First-principles data

With r2SCAN+rVV10, we obtain for a Ti atom (bonded to 4 I, and to 4 Mo of the surface) of intact adsorbed TiI4 on Mo(110) (clean surface) (surface coverage 0.89 nm⁻²) (remark: partly dissociated, with a bond stretched by over 18%; at best metastable, as a reacted form is lower) a shortest bond length Ti-I of 2.86 Å, a longest bond length Ti-I of 3.01 Å, a shortest bond length Ti-Mo (to the surface) of 2.52 Å, a longest bond length Ti-Mo (to the surface) of 3.27 Å and a height above the adsorbate-free surface's top heavy atom of 2.1 Å.